Calculated properties

gaseous VO(OH)3, name: trihydroxooxovanadium
functional: binary-encounter-Bethe (BEB) theory on G0W0 levels//ωB97X-D3(BJ)
remark: not checked against measurements
total cross section for ionization by electron impact at 100 eV: 11.0 Å²
total cross section for ionization by electron impact at 200 eV: 9.61 Å²
total cross section for ionization by electron impact at 500 eV: 6.09 Å²
total cross section for ionization by electron impact at 1000 eV: 3.81 Å²

gaseous WCl5(NCO), name: pentachloro(isocyanato)tungsten
functional: binary-encounter-Bethe (BEB) theory on G0W0 levels//ωB97X-D3(BJ)
remark: not checked against measurements
total cross section for ionization by electron impact at 100 eV: 25.5 Å²
total cross section for ionization by electron impact at 200 eV: 20.1 Å²
total cross section for ionization by electron impact at 500 eV: 11.7 Å²
total cross section for ionization by electron impact at 1000 eV: 7.08 Å²

gaseous GeO(OH), name: hydroxooxogermanium
functional: binary-encounter-Bethe (BEB) theory on G0W0 levels//ωB97X-D3(BJ)
remark: not checked against measurements
total cross section for ionization by electron impact at 100 eV: 6.72 Å²
total cross section for ionization by electron impact at 200 eV: 5.54 Å²
total cross section for ionization by electron impact at 500 eV: 3.35 Å²
total cross section for ionization by electron impact at 1000 eV: 2.06 Å²

gaseous As(NCO)3, name: tris(isocyanato)arsine
functional: binary-encounter-Bethe (BEB) theory on G0W0 levels//ωB97X-D3(BJ)
remark: not checked against measurements
total cross section for ionization by electron impact at 100 eV: 16.5 Å²
total cross section for ionization by electron impact at 200 eV: 13.9 Å²
total cross section for ionization by electron impact at 500 eV: 8.55 Å²
total cross section for ionization by electron impact at 1000 eV: 5.28 Å²

gaseous NbF4(OtBu), name: (tert-butoxo)tetrafluoroniobium
functional: binary-encounter-Bethe (BEB) theory on Hartree-Fock orbitals with an ωB97M-V threshold
remark: not checked against measurements
total cross section for ionization by electron impact at 100 eV: 17.5 Å²
total cross section for ionization by electron impact at 200 eV: 15.3 Å²
total cross section for ionization by electron impact at 500 eV: 9.71 Å²
total cross section for ionization by electron impact at 1000 eV: 6.08 Å²

gaseous TaO2Cl, name: chlorodioxotantalum
functional: binary-encounter-Bethe (BEB) theory on G0W0 levels//ωB97X-D3(BJ)
remark: not checked against measurements
total cross section for ionization by electron impact at 100 eV: 10.9 Å²
total cross section for ionization by electron impact at 200 eV: 8.95 Å²
total cross section for ionization by electron impact at 500 eV: 5.41 Å²
total cross section for ionization by electron impact at 1000 eV: 3.32 Å²

gaseous VO2Cl, name: chlorodioxovanadium
functional: binary-encounter-Bethe (BEB) theory on G0W0 levels//ωB97X-D3(BJ)
remark: not checked against measurements
total cross section for ionization by electron impact at 100 eV: 9.46 Å²
total cross section for ionization by electron impact at 200 eV: 7.99 Å²
total cross section for ionization by electron impact at 500 eV: 4.95 Å²
total cross section for ionization by electron impact at 1000 eV: 3.07 Å²

gaseous SF4Cl, name: chlorotetrafluorosulfur
functional: binary-encounter-Bethe (BEB) theory on G0W0 levels//ωB97X-D3(BJ)
remark: not checked against measurements
total cross section for ionization by electron impact at 100 eV: 10.5 Å²
total cross section for ionization by electron impact at 200 eV: 9.22 Å²
total cross section for ionization by electron impact at 500 eV: 5.91 Å²
total cross section for ionization by electron impact at 1000 eV: 3.71 Å²

gaseous MoF2Cl4, name: tetrachlorodifluoromolybdenum
functional: binary-encounter-Bethe (BEB) theory on G0W0 levels//ωB97X-D3(BJ)
remark: not checked against measurements
total cross section for ionization by electron impact at 100 eV: 19.6 Å²
total cross section for ionization by electron impact at 200 eV: 15.8 Å²
total cross section for ionization by electron impact at 500 eV: 9.46 Å²
total cross section for ionization by electron impact at 1000 eV: 5.78 Å²

gaseous NbCl4(OtBu), name: (tert-butoxo)tetrachloroniobium
functional: binary-encounter-Bethe (BEB) theory on Hartree-Fock orbitals with an ωB97M-V threshold
remark: not checked against measurements
total cross section for ionization by electron impact at 100 eV: 25.9 Å²
total cross section for ionization by electron impact at 200 eV: 20.7 Å²
total cross section for ionization by electron impact at 500 eV: 12.2 Å²
total cross section for ionization by electron impact at 1000 eV: 7.37 Å²

gaseous ScCl3(NCMe), name: (acetonitrile)trichloroscandium
functional: binary-encounter-Bethe (BEB) theory on G0W0 levels//ωB97X-D3(BJ)
remark: not checked against measurements
total cross section for ionization by electron impact at 100 eV: 19.7 Å²
total cross section for ionization by electron impact at 200 eV: 15.4 Å²
total cross section for ionization by electron impact at 500 eV: 8.92 Å²
total cross section for ionization by electron impact at 1000 eV: 5.38 Å²

gaseous c-C3H6, name: cyclopropane
functional: binary-encounter-Bethe (BEB) theory on G0W0 levels//ωB97X-D3(BJ)
remark: not checked against measurements
total cross section for ionization by electron impact at 100 eV: 8.09 Å²
total cross section for ionization by electron impact at 200 eV: 6.36 Å²
total cross section for ionization by electron impact at 500 eV: 3.70 Å²
total cross section for ionization by electron impact at 1000 eV: 2.23 Å²